{"compound": "Al₂B₃P₅", "space_group": "Cm", "method": "GGA-PBEsol", "V/N [A^3/atom]": 14.7}
{"compound": "Cd4Te3Se", "space_group": "P-43m", "method": "PBE+D3(BJ)", "V/N [A^3/atom]": 33.5}